Simulation summary

amorphous organosilicate dielectric (SiCOH) containing one -CH3 group per silicon atom (simulated as Si$_{22}$C$_{22}$O$_{33}$H$_{66}$), reaction Si-CH3 + H2S → Si-SH + CH4 of one molecule with one Si-CH3 bond, at one 1.85 Å bond picked for a low product, with the attacked Si bonded to 2 O and 2 C, and the leaving C to 3 H and 1 Si at angles of 111°, 111° and 112° to the bond, before the molecule comes by r²SCAN+rVV10 (remark: the glass is a bond-switching model) -> q$_{Bader}$(attacked Si) 3.04 e, Bader effective charge of the departing C atom -0.73 e
pristine Ir(111) surface, reaction O2 → O* + O* (dissociative adsorption), cell cross-section 1.02 nm² parallel to the surface by r²SCAN+rVV10 -> q$_B$(reacting Ir, TS) 0.19 e
a-InGaO (In:Ga = 2:1), In atom (bonded to 5 O; to 6 O without the defect; 2.39 Å from the defect) at an O vacancy (charge +2; the missing O was bonded to 3 In and 1 Ga; nearest metals In at 2.4 Å, Ga at 2.5 Å, In at 2.5 Å, In at 2.6 Å and Ga at 3.3 Å) by DFT-r2SCAN (remark: not checked against measurements; a learned potential made the glass; includes a lasting rearrangement of the glass; without the cell's charged background, about 0.2 eV higher per unit of positive charge; with the core hole its sign may differ) -> initial-state In 1s core-level binding energy shift relative to the In average in the defect-free film 0.57 eV, initial-state chemical shift of the In 1s XPS binding energy from the same atom's defect-free value 0.41 eV
the reaction Ni(CH2CHCH2)(Cp)* → Ni(cyclo[CCHCHCHCH])(CH2CHCH2)* + H* on Ni/Si-terminated NiSi(111) precovered with 4.3 I per nm², 1.16 nm² cell by harmonic transition-state theory on rev-vdW-DF2 (remark: this method missed its lab check on clean surfaces' barriers; the barrier may be too high, as the path starts above the reactants' lowest state; the layer rearranges into a higher form than its reference, and a lower one may exist; any barrier to entering the layer is left out; may be too fast, as any rise to the separated fragments isn't counted) -> log10 of the reactive uptake coefficient at 300 °C, excluding site blocking by the layer -4.8
F transfer to the surface (WOF$_4$* → WOF$_3$* + F*) on the Si-terminated (112) slab of tetragonal WSi$_2$ with a preadsorbed H layer of 7.2 atoms nm⁻², 1.24 nm² of surface per periodic cell by harmonic transition-state theory on r²SCAN+rVV10//rev-vdW-DF2 (remark: the same calculation in rev-vdW-DF2 missed its lab check on clean surfaces' barriers; the barrier may be too high, as the path starts above the reactants' lowest state; the layer rearranges into a higher form than its reference, and a lower one may exist; may be too fast, as any rise to the separated fragments isn't counted) -> log10 of the forward rate constant in s⁻¹ at 200 °C 4.4, log10 of the forward rate constant in s⁻¹ at 300 °C 5.8, log10 of the forward rate constant in s⁻¹ at 400 °C 6.7
surface reaction Al(C$_2$H$_5$)$_3$_ads → Al(C$_2$H$_5$)$_2$_ads + C$_2$H$_5$_ads on Ni$_2$Al$_3$(10$\bar{1}$1), Al termination by harmonic transition-state theory on rev-vdW-DF2 (remark: this method missed its lab check on barriers; no saddle, as the path falls straight to the products; a reactant or product has no intact minimum) -> log10(k$_{rev}$/s⁻¹) at 300 °C, per site at unit coverages 6.7
product complex of the gas-phase protolysis NbCp(CO)4 + HI → NbI(CO)4 + CpH, in the singlet electronic state by PW6B95-D3(BJ)//ωB97X-D3(BJ) (remark: not checked against measurements) -> 298 K enthalpy referenced to the isolated reactants -4.7 kJ/mol
hydroxylated rutile SnO$_2$(110) with surface densities of 4.7 terminal and 4.7 bridging OH per nm², O atom (in C2H5O; bonded to C, and to Sn of the surface; accepting 2 H bonds from O) of the adsorbed product of the step OH* + EtOH → OEt* + H2O, coverage = 0.78/nm2 by r²SCAN ΔSCF on r²SCAN+rVV10 geometries (remark: its lab check passed, but had no case like this; the product may have lower forms) -> E$_B$(O 1s) (adsorbate-free surface E$_{vac}$ = 0, calibrated to one experimental line) 536.20 eV, O 1s core-level shift with respect to the substrate line 0.20 eV, initial-state part of BE(O 1s) − BE(substrate O 1s) -0.48 eV, final-state contribution to the O 1s core-level shift relative to the substrate peak 0.68 eV
As–As bonded As dangling bond with two further Ga back-bonds, close to the Al$_2$O$_3$-on-As-terminated GaAs(001) interface, 1.2 Å into the GaAs from interface 1, the upper As-terminated (001) face of GaAs against Al2O3, total charge 0, reaction: As• + H2 → As-H + H by HISS (remark: one path at one site in one model; the dangling bond's spin starts on another atom; not checked against measurements) -> asymptotic reaction energy (separated reactants to separated products) 1.57 eV
O interstitial near the interface of SiO$_2$ and Si$_{0.75}$Ge$_{0.25}$(001) strained to Si, Si$_{0.75}$Ge$_{0.25}$ side of interface 1, 0.1 Å in, coordinated by 2 Si when charged 0 and by 2 Si when charged -2 by DFT-r2SCAN (remark: one site in one model; one charge is only metastable; its rebonding leaves an atom further out short of a bond; the same calculation in HSE06 missed its lab check) -> E$_t$ − E$_v$ (0/-1), Si$_{0.75}$Ge$_{0.25}$ 3.10 eV, E$_t$ − E$_v$ (0/-2), Si$_{0.75}$Ge$_{0.25}$ 1.81 eV
the reaction Rh(C2H4)2(acac)* → Rh(C2H4)(acac)* + C2H4* on Rh(111) precovered with 10.2 O per nm², 1.57 nm² cell, acac: acetylacetonate by optB88-vdW//rev-vdW-DF2 (remark: the same calculation in rev-vdW-DF2 missed its lab check on clean surfaces' barriers; any barrier to entering the layer is left out) -> E$_a$,app (from the gas-phase reactant) -0.80 eV
tungstenite (WS$_2$) [P6$_3$/mmc, no. 194], point defect V$_\text{W}$, net spin moment: 2 μB for charge -2, 1 μB for charge -3 by DFT-HSE06 (remark: the spin is unsure; an unsure charge correction; such values missed their lab check) -> relaxation energy in charge state -2, from the equilibrium geometry of charge state -3 0.07 eV, Huang–Rhys S of the final charge state -2 after a vertical transition at the geometry of charge state -3 4.4, effective phonon energy ħΩ in charge state -2, along the -2/-3 configuration coordinate 17 meV, relaxation energy in charge state -3, from the equilibrium geometry of charge state -2 0.06 eV, Huang–Rhys S of the final charge state -3 after a vertical transition at the geometry of charge state -2 3.6, effective phonon energy ħΩ in charge state -3, along the -2/-3 configuration coordinate 16 meV